1. 2H-WS2 in P63/mmc, Rh on W's site: HSE distance between Rh and its nearest neighbor S in the -2 charge state 2.28 Å, off-centre displacement of the Rh atom at charge -2 0.62 Å
2. molybdenite (MoS2) in P6_3/mmc, Rh-on-Mo substitution: HSE distance between Rh and its nearest neighbor S in the +1 charge state 2.32 Å, off-centre displacement of the Rh atom at charge +1 0.27 Å, distance between Rh and its nearest neighbor S in the 0 charge state 2.26 Å, off-centre displacement of the Rh atom at charge 0 0.48 Å, distance between Rh and its nearest neighbor S in the -1 charge state 2.27 Å, off-centre displacement of the Rh atom at charge -1 0.55 Å